Formula & Case & Method & Remark & Result \\
\hline
amorphous In-Ga-Zn oxide (In:Ga:Zn = 2:3:1) & Ga atom (bonded to 4 O; 3.49 Å from the defect) at an O vacancy (charge +2; the missing O was bonded to 1 In and 2 Ga; nearest metals Ga at 2.0 Å, In at 2.0 Å, Ga at 3.0 Å, Ga at 3.1 Å and Ga at 3.5 Å) & LAK on r²SCAN geometries & such values missed their lab check; a learned potential made the glass & ⁷¹Ga C_Q 21.2 MHz \\
a-SiO2 with OH:Si = 1:6 (Si36O75H6 cell) & reaction Si-OH + HBr → Si-Br + H2O of one molecule with one Si-OH bond, one site selected for low TS energy, d(Si–O) = 1.61 Å, ∠Si–O–H = 125°, attacked Si with 4 O neighbors, leaving O with 1 H and 1 Si & PBE0-D3(BJ) on r²SCAN+rVV10 geometries & the glass is a bond-switching model; the highest of 2 saddles & calculated HOMO–LUMO gap of the transition-state cell at Γ 6.71 eV \\